[PBEsol+DMFT] MgAgAs-type TiPtGe, -3% biaxial strain in the (110) plane: maximum long-time d-shell magnetic moment in the paramagnetic phase = 0.043 Bohr magnetons, instantaneous d-shell moment (maximum over sites) = 1.574 Bohr magnetons
[PBEsol+DMFT] MnW₅Si₂ in P-4m2, #115: maximum long-time d-shell magnetic moment in the paramagnetic phase = 0.472 Bohr magnetons, instantaneous d-shell moment (maximum over sites) = 2.039 Bohr magnetons, QP mass enhancement = 1.203